hybrid DFT (HSE06) predicts that Cs₂Pb₂O₃ (space group #166) has a calculated band gap of 2.09 eV.

HSE03 predicts that Ag₂CdVTe₄ (space group #121) has a maximum local spin moment of 1.903 μ_B.